Computed values

Formula	Method	Calculated density [g/cm³]	Decomposition energy (negative if stable) [meV per atom]	Cohesion energy [eV per atom]	Electronic density of states at the Fermi level N(E_F) [per eV per atom]
zinc-blende cobalt mononitride	r2SCAN	6.30	119	4.65	0.47